Compound & Method & Remark & Transition-state Co–C bond length for the bond being broken [angstrom] & Transition-state imaginary-mode wavenumber with immobile slab atoms, sign dropped [cm^-1] & net Bader charge of the adsorbate at the transition state [e] & Zero-point energy correction to the forward activation energy [eV] \\
\hline
Co(CH$_2$CHCH$_2$)(CO)$_3$* fragmentation step giving Co(CO)$_3$* + CH$_2$CHCH$_2$* on a CoAl(110) slab with an Al/Co mixed termination & rev-vdW-DF2 & the program warned about an electronic state & 2.45 & 54 & -1.12 & -0.08 \\